Calculated properties

[HSEsol] GeAs2Te4 (R-3m): calculated maximum gap around the Fermi energy = 0.467 eV, calculated E_gap (HOMO-LUMO) = 0.467 eV
[rMS-RPBEl] Cs2NaInH6 (Fm-3m), Vac_In^{×} defect, 40-atom cell (remark: doubtful: the moment doesn't fit the electron count, so bands are partly filled on this k-mesh): calculated maximum gap around the Fermi energy = 2.155 eV, calculated E_gap (HOMO-LUMO) = 0.000 eV
[DFT-LDA] MgFe4Rh5 (P4/mmm), (110) facet, 6.3 Å film (remark: doubtful: it includes the strain energy of another functional's geometry): surface energy γ = 2.50 J/m^2
[DFT-LDA] Pt2AuGa2 (P4/mbm): calculated electronic band gap = 0.00 eV